Calculated properties

Compound; Case; Theory; Remark; C 1s BE (vs. E_vac of the adsorbate-free surface, one-point calibration to experiment) [eV]
(101)-oriented α-cristobalite SiO₂ with a single-silanol surface concentration of 4.9 × 10¹⁴ cm⁻²; "C atom (in a molecule with no bond to the surface; bonded to 3 H and C) of intact adsorbed MeCHO, coverage 0.61 per nm²"; HSE06 ΔSCF on r2SCAN+rVV10 geometries; "its lab check passed, but had no case like this; at best metastable, as a reacted form is lower"; 291.47